Computed values

formula; system; functional; remark; result
surface reaction CH3CH(CH3)OH_ads → CH3CH(CH2)OH_ads + H_ads on Mo(110) with 10.7 × 10¹⁴ cm⁻² of preadsorbed CO; 1.12 nm² of surface per periodic cell; r2SCAN+rVV10//rev-vdW-DF2; the same calculation in rev-vdW-DF2 missed its lab check on clean surfaces' barriers; "activation barrier relative to the adsorbed reactant 0.77 eV; E_a,app (from the gas-phase reactant) 0.50 eV"
BH3(a) → BH2(a) + H(a) on the Ru(0001) surface with a preadsorbed chlorine density of 6.9 atoms/nm²; 1.02 nm² of surface per periodic cell; r2SCAN+rVV10//rev-vdW-DF2; "the same calculation in rev-vdW-DF2 missed its lab check on clean surfaces' barriers; the saddle has no imaginary mode on a rigid slab; the saddle is mainly another motion than the bond's breaking"; "activation barrier relative to the adsorbed reactant 0.13 eV; E_a of the reverse step, with the products adsorbed apart as the reference 0.55 eV; ΔE_a,app (covered − clean), with gas-phase reference states 1.44 eV"